Calculated properties

an M-phase (P21/c) HfO2 (011) film with 16 layers of metal ions and vacuum on both sides (adsorbate-free) was studied in r²SCAN+rVV10 (remark: not checked against measurements), where its mean QTAIM charge of the cations in cation plane 1 from the surface (top and bottom averaged) equals 2.58 e, its mean QTAIM charge of the cations in cation plane 2 from the surface (top and bottom averaged) equals 2.64 e, its mean QTAIM charge of the cations in cation plane 3 from the surface (top and bottom averaged) equals 2.65 e, its mean QTAIM charge of the cations in cation plane 4 from the surface (top and bottom averaged) equals 2.65 e, its mean QTAIM charge of the cations in cation plane 5 from the surface (top and bottom averaged) equals 2.65 e and its mean QTAIM charge of the cations in cation plane 6 from the surface (top and bottom averaged) equals 2.65 e.
Within r²SCAN+rVV10, a free-standing (110) film of 5 cation layers cut from zinc blende (F-43m) AlN (indexed with a = 4.4 Å, b = 4.4 Å, c = 4.4 Å, no adsorbates) (remark: not checked against measurements) is found to have a mean QTAIM charge of the cations in cation plane 1 from the surface (top and bottom averaged) of 2.35 e, a mean QTAIM charge of the cations in cation plane 2 from the surface (top and bottom averaged) of 2.41 e and a mean QTAIM charge of the cations in cation plane 3 from the surface (top and bottom averaged) of 2.40 e.